Calculated properties

r2SCAN+rVV10 gives the reaction O-H* + Sn(hmds)2 → O-Sn(hmds)* + SiMe3(NHSiMe3) (first ligand exchange; hmds = bis(trimethylsilyl)amido) on hydroxylated rutile SnO2(110) (4.7 terminal OH nm⁻², 4.7 bridging OH nm⁻²) (in-plane supercell area 1.29 nm²) (remark: other bonds change too; sensitive to the slab's thickness) a Sn-O bond length of the newly formed bond in the product of 2.03 Å.